Calculated properties

Pb2Sb2O7 (space group Ima2) / r2SCAN / crystallographic density D_x: 8.24 g/cc / E_hull (compound itself excluded from the hull): 4 meV per atom / cohesive energy E_c: 4.29 eV atom⁻¹